cubic yttrium phosphide (100) on top of cubic Laves phase PrPt₂ (100), fit 3 | r²SCAN+rVV10 | work of separation 1.93 J/m² | shortest distance across 2.39 Å | contact potential -0.152 eV
fcc aluminum (111) on top of ferroelectric orthorhombic hafnium oxide (210) | r²SCAN+rVV10 (remark: this method failed a lab check: work of separation) | work of separation 1.21 J/m²
hexagonal molybdenum ditelluride (0001) on top of hexagonal gallium nitride (101̄0) | r²SCAN+rVV10 | work of separation 0.478 J/m² | shortest distance across 3.33 Å | interface dipole -0.319 eV
perovskite lanthanum lutetium oxide (100) on top of ilmenite-type calcium stannate (101̄4) | r²SCAN+rVV10 | work of separation 2.08 J/m² | shortest distance across 2.07 Å | interface dipole -0.653 eV
tetragonal pentamolybdenum trisilicide (110) on top of fcc copper (110) | r²SCAN+rVV10 | work of separation 3.85 J/m² | shortest distance across 2.29 Å | contact potential -0.143 eV
trigonal hafnium ditelluride (0001) on top of tetragonal tungsten disilicide (110) | r²SCAN+rVV10 | work of separation 0.861 J/m² | shortest distance across 2.73 Å | contact potential 0.517 eV
tantalum carbide (001)/bismuth (0001) interface | r²SCAN+rVV10 | work of separation 0.710 J/m² | work of adhesion (at most twice the metal's surface energy) 0.622 J/m² | contact angle 0 degrees | spacing 2.91 Å
R-3 CaSnO3(10-14) on Fm-3m CaS(100), fit 2 | r²SCAN+rVV10 | work of separation 0.827 J/m² | shortest distance across 2.14 Å | interface dipole 0.426 eV
Fddd Ag2SeO4(001) on P63/mmc LiO(0001) | r²SCAN+rVV10 | work of separation 0.770 J/m² | shortest distance across 1.89 Å | interface dipole 2.21 eV
C15 YPt₂ (100) on top of orthorhombic Pd₃Te₂ (010) | r²SCAN+rVV10 | work of separation 3.06 J/m² | shortest distance across 2.66 Å | contact potential -2.12 eV
monoclinic AlGa₃N₄ (010) [wurtzite (11-20)] on top of tetragonal copper gallium diselenide (103) | r²SCAN+rVV10 | work of separation 0.774 J/m² | shortest distance across 1.94 Å | interface dipole -0.765 eV
monoclinic Ni₃Sn₄ (201̄) on top of monoclinic Pt₆Si₅ (001) | r²SCAN+rVV10 | work of separation 2.60 J/m² | shortest distance across 2.32 Å | contact potential -0.753 eV
monoclinic XeF₃ (010) on top of trigonal hafnium disulfide (0001) | r²SCAN+rVV10 | work of separation 0.203 J/m² | shortest distance across 2.95 Å | interface dipole 0.0171 eV
P-1 HfZrO4(001) [baddeleyite (001)] on C2/c GdNbO4(010) | r²SCAN+rVV10 | work of separation 2.13 J/m² | shortest distance across 2.23 Å | interface dipole 0.590 eV
F-43m ZrCoBi(110) on F-43m SiC(110) | r²SCAN+rVV10 | work of separation 3.02 J/m² | shortest distance across 2.01 Å | interface dipole -1.40 eV
I4/mcm Mo5Ge3(100) on P21 HfZrO4(001) [ferroelectric hafnia (100)] | r²SCAN+rVV10 (remark: this method failed a lab check: work of separation) | work of separation 1.36 J/m²